Simulation summary

When Mg2HfRh5B2 (space group #127) is calculated with DFT (r2SCAN), the interband ε_2 at 0.5 eV is 101, the interband ε_2 at 0.75 eV is 41, the interband ε_2 at 1 eV is 22, the interband ε_2 at 1.25 eV is 18, the interband ε_2 at 1.5 eV is 18 and the interband ε_2 at 2 eV is 19.